## baddeleyite (zirconium(IV) oxide), point defect $\mathrm{Re_{Zr}}$, total magnetic moment 0 μB for q = -3 and 1 μB for q = -4, metastable configuration at q = -3
r²SCAN results
remark: one charge is never the lowest (negative U); a lower electronic state was found; the host also self-traps holes; from an extrapolated curve; such barriers missed their lab check, and real ones can be far lower
classical activation energy for hole capture at charge -4, from the CC diagram: 2.32 eV

## zincblende GeSi, point defect $\mathrm{W_{Si}}$, ordered structure, neutral charge state, 2 unpaired electrons, defect concentration 1×10²⁰ cm⁻³
r2SCAN + T-matrix and Boltzmann transport results
remark: this method missed its lab check; leaves out scattering by the defect's spin or reorientation; the real, disordered material conducts heat much less well
lattice thermal conductivity suppression (1 − κ$_L$/κ$_L$,0) at 300 K: 72 %
300 K thermal resistivity rise due to defects: 20 m K/kW

## amorphous WO3 with 4.1 OH per nm² (a model of tungsten's native oxide), carrying the product of Mo(CO)6 → Mo(CO)5* + CO, reaction Mo(CO)5* + H2 → Mo(CO)5(H2) (which leaves the surface), cell footprint 1.46 nm², gas pressure set to 10 Pa
transition-state theory on rev-vdW-DF2//r2SCAN+rVV10 results
remark: not checked against measurements; one patch of a glass that a learned potential made; the precursor's own reaction is doubtful
Arrhenius activation energy at 250 °C, relative to the adsorbed state: 0.60 eV
lg(k/s⁻¹) for the reaction starting from the adsorbed state, 250 °C: 5.9
log k$_b$ (base 10, backward reaction, s⁻¹) at 250 °C: 9.6
base-10 logarithm of the reactive sticking coefficient, 250 °C: -6.7

## bare Ru(0001), reaction Hf(OtBu)4 → Hf(OtBu)3* + OtBu* (Hf(OtBu)4 = tetrakis(tert-butoxo)hafnium) at a full inhibitor layer of butylphosphonic acid (bound by BuPO3H2 → PC4H10O3* + ½ H2; 5.7 per nm²), 1.57 nm² cell, gas at 10 Pa
transition-state theory on rev-vdW-DF2//r2SCAN+rVV10 results
remark: not checked against measurements; a surface atom is drawn up, over an unknown barrier; from a constrained structure, not a true saddle; the reference layer relaxed to a lower form; with estimated vibrations
lg(k/s⁻¹) for the reaction starting from the adsorbed state, 250 °C: -57.9

## amorphous indium gallium zinc oxide with an atomic ratio of In:Ga:Zn = 1:1:2, O atom (neighbours Zn at 1.90 Å (which has 4 O), Zn at 1.91 Å (4 O), Zn at 1.97 Å (4 O); 3.0 Å from the defect) at an O vacancy holding one H (charge -1; as H on metal; the missing O was bonded to 2 Ga and 1 Zn; nearest metals Ga at 1.6 Å, Zn at 2.0 Å, In at 3.0 Å, Zn at 3.2 Å and Zn at 3.4 Å)
r2SCAN ΔSCF results
remark: not checked against measurements; a learned potential made the glass; it may ionize in a larger cell; metals trap two of the electrons, and in HSE06 such forms are almost never as stable as charge +1; includes a lasting rearrangement of the glass; without the cell's charged background, about 0.2 eV higher per unit of positive charge
O 1s core-level shift (CLS) from the mean O binding energy in the pristine film: -0.81 eV

## amorphous In-Ga oxide (In:Ga = 1:5), Ga atom (bonded to 5 O; 2.83 Å from the defect) at interstitial H (charge -1; as H on metal; nearest metals Ga at 1.5 Å, Ga at 2.8 Å, Ga at 3.1 Å, Ga at 3.3 Å and In at 3.4 Å)
HSE06 on r2SCAN geometries results
remark: such values missed their lab check; a learned potential made the glass; usually not the lowest form at this charge
⁷¹Ga C_Q: 14.1 MHz

## N–O pair (neutral atoms, isolated), pair energy minus the sum of the isolated-atom energies, lowest state found
scalar-relativistic PBE0 results
remark: not checked against measurements
V(r = 0.25 Å): 865.7 eV
V(r = 0.3 Å): 600.0 eV
V(r = 0.35 Å): 428.0 eV
V(r = 0.4 Å): 303.2 eV
V(r = 0.45 Å): 212.5 eV
V(r = 0.5 Å): 147.3 eV

## orthorhombic dinickel silicide (space group Pnma), 0.2 at.% Si-rich
RPBE + dilute-defect thermodynamics results
remark: the same calculation in r2SCAN missed its lab check on diffusion in compounds
c-axis effective activation energy for diffusion mediated by Ni vacancies at 300 °C, E$_f$ + E$_m$: 0.99 eV
Arrhenius activation energy of D$_c$ for the Si antisite-vacancy pair at 300 °C, including defect formation and migration: 0.94 eV
Q$_{eff}$ (Ni interstitial, ∥ c, 300 °C), formation plus migration: 4.06 eV
Q$_{eff}$ (Si interstitial, ∥ c, 300 °C), formation plus migration: 3.07 eV

## hexagonal boron nitride, point defect $\mathrm{V_{N}}$, at the measured lattice, charge 0, spin 1/2, about Cs symmetry, nucleus: N with 3 B at 1.44 to 1.46 Å, 1.44 Å from the atom with the most spin, mean of 2 alike
r2SCAN on HSE06 geometries results
remark: in a test radical the isotropic part was over 25% off the all-electron value
a$_{iso}$(¹⁴N): 6.13 MHz
¹⁴N anisotropic hyperfine constant b (A∥ = a + 2b): 0.89 MHz

## gaseous CoCp(CO)(NH3), name: ammine(carbonyl)(cyclopentadienyl)cobalt
binary-encounter-Bethe (BEB) theory on Hartree-Fock orbitals with an ωB97M-V threshold results
remark: not checked against measurements; Hartree-Fock's electronic state may differ from DFT's; a ground state's spin is unsure
total EI cross section (50 eV): 17.8 Å²
total EI cross section (70 eV): 19.2 Å²
total EI cross section (100 eV): 19.1 Å²
total EI cross section (200 eV): 15.9 Å²
total EI cross section (500 eV): 9.76 Å²
total EI cross section (1000 eV): 6.05 Å²

## AlEt3 adsorbed on bare RuAl(110), coverage 1.00 per nm², intact
vdW-DF2 results
shortest bond from adsorbate Al to surface Ru: 2.60 Å

## dried amorphous SiO2, with strained, exposed Si and 1.4 free OH per nm², reaction SiHCl3 → SiHCl2* + Cl* (opening one of the surface's Si-O bonds), 1.45 nm² cell
ωB97M-V//r2SCAN+rVV10 results
remark: r2SCAN+rVV10 missed its lab check on barriers; one patch of a glass that a learned potential made; the slab has a lower form
barrier height measured from the adsorbed state: 0.39 eV
energy of the transition state with respect to the separated reactants: -0.24 eV